transition-state theory on RPBE with r2SCAN+rVV10's prefactor run on one adsorbed O atom on an Cu(110) substrate (remark: the same calculation in r2SCAN+rVV10 missed its lab check on barriers) finished: jump rate per path along the easiest diffusion direction at 25 °C = 6.8e+08 s⁻¹, jump rate per path along the easiest diffusion direction at 100 °C = 3.5e+09 s⁻¹, jump rate per path along the easiest diffusion direction at 250 °C = 2.3e+10 s⁻¹, jump rate per path along the easiest diffusion direction at 400 °C = 6.3e+10 s⁻¹
transition-state theory on PBEsol with r2SCAN+rVV10's prefactor run on one adsorbed Mg atom on an Ta(110) substrate (remark: the same calculation in r2SCAN+rVV10 missed its lab check on barriers; only a scale, as the barrier is under 3 kT) finished: jump rate per path along the easiest diffusion direction at 250 °C = 1.2e+11 s⁻¹, jump rate per path along the easiest diffusion direction at 400 °C = 2.1e+11 s⁻¹
transition-state theory on RPBE with r2SCAN+rVV10's prefactor run on one adsorbed Zr atom on an Ru(0001) substrate (remark: the same calculation in r2SCAN+rVV10 missed its lab check on barriers) finished: jump rate per path along the easiest diffusion direction at 25 °C = 1.9e+06 s⁻¹, jump rate per path along the easiest diffusion direction at 100 °C = 3.3e+07 s⁻¹, jump rate per path along the easiest diffusion direction at 250 °C = 8.2e+08 s⁻¹, jump rate per path along the easiest diffusion direction at 400 °C = 4.9e+09 s⁻¹
transition-state theory on RPBE with r2SCAN+rVV10's prefactor run on a single V adatom on Ag(111) (remark: the same calculation in r2SCAN+rVV10 missed its lab check on barriers; only a scale, as the barrier is under 3 kT) finished: jump rate per path along the easiest diffusion direction at 25 °C = 6.5e+11 s⁻¹, jump rate per path along the easiest diffusion direction at 100 °C = 7.8e+11 s⁻¹, jump rate per path along the easiest diffusion direction at 250 °C = 9.8e+11 s⁻¹, jump rate per path along the easiest diffusion direction at 400 °C = 1.1e+12 s⁻¹
transition-state theory on RPBE with r2SCAN+rVV10's prefactor run on a single In adatom on Rh(100) (remark: the same calculation in r2SCAN+rVV10 missed its lab check on barriers) finished: jump rate per path along the easiest diffusion direction at 25 °C = 800000 s⁻¹, jump rate per path along the easiest diffusion direction at 100 °C = 1.7e+07 s⁻¹, jump rate per path along the easiest diffusion direction at 250 °C = 5.7e+08 s⁻¹, jump rate per path along the easiest diffusion direction at 400 °C = 4e+09 s⁻¹